SiH2(NEt2)2 adsorbed on bare cubic TaN(100), distorted, adsorbed without dissociation, 0.65/nm² by rev-vdW-DF2 (remark: the thin slab distorts; the surface is metastable, as it has a lower form) => shortest Si_ads–N_surf bond distance 1.76 angstrom
SiF2 on β-Si3N4(0001) with surface coverages of 6.0 NH2/nm² and 6.0 NH/nm², adsorbed without dissociation, 0.67/nm² by r2SCAN+rVV10 (remark: at best metastable, as a reacted form is lower in r2SCAN+rVV10) => shortest Si_ads–N_surf bond distance 1.97 angstrom, largest change in d(Si–F) from the free to the adsorbed molecule 0.060 angstrom